Calculated properties

Compound & Space group & System & Method & Strain energy [meV per atom] & Applied uniaxial stress (σ > 0 for tension) [GPa] \\
\hline
zinc-blende gallium bismide & F-43m & -0.8% [001] uniaxial strain & PBEsol+D3(BJ) & 0.240 & -0.302 \\